Calculated properties

ordered Mg0.5Cd0.5I1.5Cl0.5, sheet / PBEsol / E_mix (reference: MgCdCl4 and MgCdI4 sheets of the same type): 6.984 meV atom⁻¹